When the Mo Σ19(116) GB (structure 2, 3× supercell) with a vacancy at the expanded site is calculated with PET-MAD (a learned potential), the segregation energy per defect is -0.528 eV, the boundary energy is 2.45 J/m² and the excess volume is 0.198 Å.
We ran PET-MAD (a learned potential) on atomic oxygen on the Pt–Pt–Pd(111) surface strained by +2.2% and found that its O adsorption energy at 1/4 ML is -2.20 eV, its O adsorption energy from 1/4 to 1/2 ML is -1.57 eV, its O adsorption energy from 1/2 to 1 ML is -0.467 eV and its upright O vibration at 1/4 ML is 440 cm⁻¹.
We ran r2SCAN on Si-site As at the junction of amorphous Pt0.50Si0.50 with Si (sample no. 2, layer 1, site no. 1, local environment: 2 Pt, 2 Si) and found that its volume added by the dopant is 5.24 Å³, its energy left once the dopant is taken out is 0.0019 eV and its volume change left once the dopant is taken out, in size is 0.24 Å³.
When As migration along the Ge–NH–Si⁴⁺ path at the Si(111)/SiO2 interface under -5.0% strain (Ge replacing Si³⁺, NH replacing O, model A, across 33, Si–O–Si angle 149°) is calculated with PET-MAD (a learned potential), the formation energy relative to the atom in crystalline Si is 2.95 eV and the energy change in the hop is 0.884 eV.